r2SCAN meta-GGA gives VRh in Cmmm, orthorhombic a Δa/a (%) per 1% ΔV/V of 0.32, a percentage b-axis strain at 1% volumetric strain of 0.32 and a % change in c per 1% change in cell volume of 0.35.